a mean-field microkinetic model on r²SCAN+rVV10//rev-vdW-DF2 (worse than guessing on published processes) predicts that Ir deposited on Ir(111) by thermal ALD with alternating Ir(MeCp)(CHD) and H2 pulses (doses: 10 Pa for 2 s then 100 Pa for 10 s, with 5 s purges, chd: 1,3-cyclohexadiene) (remark: this model missed its lab check; the model has no sink for the precursor's carbon, so any that stays limits growth; no growth of Ir; that may be false, as this functional puts deposition too far uphill) has a net per-cycle Ir growth at 300 °C of 0.00 atoms/nm².